kawazulite (Bi2Te2Se), ε_[1-100] = +3%, uniaxial by r²SCAN+D3(BJ) -> calculated band-gap energy 0.37 eV; vs measured: unstrained Bi2Te2Se (R-3m): band gap 0.3 eV
Cs2GeCl5I (space group No. 107), -0.75% equibiaxial strain in (110) by HSE06 -> calculated band-gap energy 2.15 eV
indium orthoarsenate (space group No. 82), constrained to the InPO4 lattice by HSE06 -> calculated band-gap energy 4.77 eV
Mg3ZnS4 (space group No. 121), constrained to the Mg3ZnSe4 lattice by AK13 -> calculated band-gap energy 4.56 eV